| Compound | Space group | System | Method | Remark | Result |
|---|---|---|---|---|---|
| Nb4AlN5 (niobium aluminum nitride) | C2/m | biaxial ε_∥ = -3%, (100) plane | r²SCAN | doubtful | E_strain 15.13 meV/atom |
| Sn2ZrPbO6 | Fm-3m | - | GGA-PBE | - | harmonic mean of the directional hole effective masses 0.474 m_e |
| Hf4N3 | I4/mmm | +1% biaxial strain in the (001) plane | r2SCAN+D3(BJ) | - | calculated bandgap energy 0.00 eV |
| NbVN2 (niobium vanadium nitride) | P3m1 | biaxial ε_∥ = +0.5%, (0001) plane | WC | - | density of states within about 0.2 eV of the Fermi energy 0.399 states/eV per atom |
| Sr3HfMn2O9 (strontium hafnium manganese oxide) | P4mm | - | GGA-PBEsol | - | density of states within about 0.4 eV of the Fermi energy 0.384 states/eV per atom; largest single-site spin moment (m_max) 2.595 μ_B |
| Zr3NbMo2N6 (zirconium niobium molybdenum nitride) | Cm | - | GGA-PBEsol | - | V/N 11.2 Å³/atom |
| Zn2SeS | P-4m2 | biaxial ε_∥ = -1%, (001) plane | GGA-PBEsol | - | calculated bandgap energy 1.55 eV |
| Sc2GaAlO6 (scandium gallium aluminum oxide) | P-6m2 | (0001)-plane biaxial strain: -3.6%, cell clamped out of plane | PW91 | - | effective mass of electrons 0.60 m_e |